DFT (r2SCAN) run on Al4N2PSb (Pm), +0.5% axial strain in the [001] direction finished: cell volume per atom = 16.2 A^3/atom
hybrid DFT (HSE06) run on GeSiC (Cm) finished: cell volume per atom = 14.1 A^3/atom